DFT results

NiO2F2 (space group P-1, triclinic), under uniaxial strain of +1.2% in the [010] direction; rVV10; elastic strain energy: 0.369 meV atom⁻¹; stress along the uniaxial loading direction (positive for tension): 0.836 GPa
InGa3PAs3 (space group R3m, rhombohedral), under uniaxial strain of +3% in the [1-100] direction, other dimensions fixed; CHGNet 0.3.0 (machine-learned potential); elastic strain energy: 3.486 meV atom⁻¹; stress along the uniaxial loading direction (positive for tension): 1.556 GPa